With HSE06 hybrid DFT, we obtain for W on Hf's site next to Zr on Hf's site in monoclinic HfO2 (P21/c) (charge +1, spin 1/2, about C1 symmetry, nucleus: Hf with 7 O at 2.04 to 2.23 Å, 3.42 Å from the atom with the most spin) (remark: hardly checked against measurements for such a metal; the isotropic part lacks core polarization) a principal ¹⁷⁷Hf hyperfine value (smallest in size) of 25.2 MHz, a principal ¹⁷⁷Hf hyperfine value (middle in size) of 25.9 MHz and a principal ¹⁷⁷Hf hyperfine value (largest in size) of 28.6 MHz.